DFT results

formula; space group; method; result
AgMgF3; R-3; r²SCAN; "Ag 4d PDOS per atom integrated over occupied states 10; centroid of the occupied Ag 4d PDOS (E_VBM = 0) -0.73 eV; F 2p PDOS per atom integrated over occupied states 5.8; centroid of the occupied F 2p PDOS (E_VBM = 0) -3.71 eV"
ZrZnGa; Pnma; r²SCAN; "Zr 4d PDOS per atom integrated over occupied states 3.3; barycentre of the filled part of the Zr 4d band referenced to the Fermi energy -2.00 eV; Zn 3d PDOS per atom integrated over occupied states 9.9; barycentre of the filled part of the Zn 3d band referenced to the Fermi energy -7.69 eV; Ga 4s PDOS per atom integrated over occupied states 1.3; barycentre of the filled part of the Ga 4s band referenced to the Fermi energy -7.18 eV"
La8Ir3AuTe4; R-3m; r2SCAN+rVV10; "Au 5d PDOS per atom integrated over occupied states 9.5; barycentre of the filled part of the Au 5d band referenced to the Fermi energy -5.35 eV; Te 5s PDOS per atom integrated over occupied states 1.6; barycentre of the filled part of the Te 5s band referenced to the Fermi energy -11.33 eV; Te 5p PDOS per atom integrated over occupied states 4.5; barycentre of the filled part of the Te 5p band referenced to the Fermi energy -3.00 eV"
La3Ir4Sn4; I-43m; r²SCAN; "La 5d PDOS per atom integrated over occupied states 2.2; barycentre of the filled part of the La 5d band referenced to the Fermi energy -2.72 eV; La 4f PDOS per atom integrated over occupied states 0.2; barycentre of the filled part of the La 4f band referenced to the Fermi energy -2.12 eV; Ir 5d PDOS per atom integrated over occupied states 8.1; barycentre of the filled part of the Ir 5d band referenced to the Fermi energy -3.40 eV"
Zn2GaAl4; R-3m; r²SCAN; "Zn 3d PDOS per atom integrated over occupied states 9.9; barycentre of the filled part of the Zn 3d band referenced to the Fermi energy -7.94 eV; Ga 4s PDOS per atom integrated over occupied states 1.2; barycentre of the filled part of the Ga 4s band referenced to the Fermi energy -5.63 eV; Ga 4p PDOS per atom integrated over occupied states 2.0; barycentre of the filled part of the Ga 4p band referenced to the Fermi energy -4.72 eV"
Mg2Ag5Sn2; Amm2; r²SCAN; "Ag 4d PDOS per atom integrated over occupied states 9.8; barycentre of the filled part of the Ag 4d band referenced to the Fermi energy -5.37 eV; Sn 5s PDOS per atom integrated over occupied states 1.7; barycentre of the filled part of the Sn 5s band referenced to the Fermi energy -7.48 eV; Sn 5p PDOS per atom integrated over occupied states 3.5; barycentre of the filled part of the Sn 5p band referenced to the Fermi energy -3.10 eV"
Mg2Ag8Au; C2/m; r²SCAN; "Ag 4d PDOS per atom integrated over occupied states 9.9; barycentre of the filled part of the Ag 4d band referenced to the Fermi energy -4.97 eV; Au 5d PDOS per atom integrated over occupied states 9.8; barycentre of the filled part of the Au 5d band referenced to the Fermi energy -4.31 eV"
C14H12CdN6O6; P2_1/c; r2SCAN+rVV10; "N 2p PDOS per atom integrated over occupied states 3.3; centroid of the occupied N 2p PDOS (E_VBM = 0) -4.83 eV; H 1s PDOS per atom integrated over occupied states 0.5; centroid of the occupied H 1s PDOS (E_VBM = 0) -6.95 eV"
C16H20N2; P2_1/c; r2SCAN+rVV10; "C 2p PDOS per atom integrated over occupied states 2.9; centroid of the occupied C 2p PDOS (E_VBM = 0) -5.67 eV; H 1s PDOS per atom integrated over occupied states 0.7; centroid of the occupied H 1s PDOS (E_VBM = 0) -6.29 eV; N 2p PDOS per atom integrated over occupied states 3.1; centroid of the occupied N 2p PDOS (E_VBM = 0) -5.06 eV"
BaAuCmSe3; Cmcm; r2SCAN+rVV10; "Ba 5p PDOS per atom integrated over occupied states 6.0; centroid of the occupied Ba 5p PDOS (E_VBM = 0) -13.03 eV; Au 5d PDOS per atom integrated over occupied states 9.6; centroid of the occupied Au 5d PDOS (E_VBM = 0) -3.83 eV; occupation number n_6d per Cm atom 2.0; occupation number n_5f per Cm atom 7.2"
MnZnGa2; P4/mmm; r²SCAN; "Mn 3d PDOS per atom integrated over occupied states 5.7; barycentre of the filled part of the Mn 3d band referenced to the Fermi energy -3.04 eV; Zn 3d PDOS per atom integrated over occupied states 9.9; barycentre of the filled part of the Zn 3d band referenced to the Fermi energy -8.09 eV; Ga 4s PDOS per atom integrated over occupied states 1.2; barycentre of the filled part of the Ga 4s band referenced to the Fermi energy -7.04 eV"
C6H2K2N2O4; Pnma; r2SCAN+rVV10; "K 3p PDOS per atom integrated over occupied states 6.0; centroid of the occupied K 3p PDOS (E_VBM = 0) -11.09 eV; C 2p PDOS per atom integrated over occupied states 2.4; centroid of the occupied C 2p PDOS (E_VBM = 0) -5.47 eV; O 2p PDOS per atom integrated over occupied states 4.8; centroid of the occupied O 2p PDOS (E_VBM = 0) -2.33 eV"
La3Rh7As4; C2/m; r²SCAN; "La 5d PDOS per atom integrated over occupied states 2.2; barycentre of the filled part of the La 5d band referenced to the Fermi energy -3.00 eV; La 4f PDOS per atom integrated over occupied states 0.2; barycentre of the filled part of the La 4f band referenced to the Fermi energy -2.07 eV; Rh 4d PDOS per atom integrated over occupied states 8.3; barycentre of the filled part of the Rh 4d band referenced to the Fermi energy -2.48 eV"
SbAs3; Pmm2; r²SCAN; "Sb 5s PDOS per atom integrated over occupied states 1.8; barycentre of the filled part of the Sb 5s band referenced to the Fermi energy -9.34 eV; Sb 5p PDOS per atom integrated over occupied states 2.9; barycentre of the filled part of the Sb 5p band referenced to the Fermi energy -3.94 eV; As 4s PDOS per atom integrated over occupied states 1.8; barycentre of the filled part of the As 4s band referenced to the Fermi energy -11.02 eV"
Sc5Sb3; Pnma; r²SCAN; "Sc 3d PDOS per atom integrated over occupied states 1.9; barycentre of the filled part of the Sc 3d band referenced to the Fermi energy -1.70 eV; Sb 5s PDOS per atom integrated over occupied states 1.6; barycentre of the filled part of the Sb 5s band referenced to the Fermi energy -10.08 eV; Sb 5p PDOS per atom integrated over occupied states 4.0; barycentre of the filled part of the Sb 5p band referenced to the Fermi energy -3.33 eV"
Y2OSeF2; P6_3/m; r²SCAN; "Y 4d PDOS per atom integrated over occupied states 1.3; centroid of the occupied Y 4d PDOS (E_VBM = 0) -3.81 eV; O 2p PDOS per atom integrated over occupied states 4.9; centroid of the occupied O 2p PDOS (E_VBM = 0) -2.92 eV; Se 4p PDOS per atom integrated over occupied states 4.8; centroid of the occupied Se 4p PDOS (E_VBM = 0) -1.30 eV"